{"compound": "Ba7Ca8SnO16", "space_group": "Pm, #6", "method": "r²SCAN0", "crystal density [g/cm^3]": 4.90, "energy relative to competing phases [meV per atom]": 115}
{"compound": "NaTa6Nb2Ge8Sb8", "space_group": "P4/nmm, #129", "method": "r²SCAN+rVV10", "magnetization M [Bohr magnetons per atom]": 0.00}
{"compound": "Ag15Cd8MoSi8Te8Se24", "space_group": "P1, #1", "method": "r²SCAN+rVV10", "magnetization M [Bohr magnetons per atom]": 0.00}
{"compound": "Ag4CuCd7In4Se15At", "space_group": "P1", "method": "HSEsol", "ΔHf [eV per atom]": -0.58}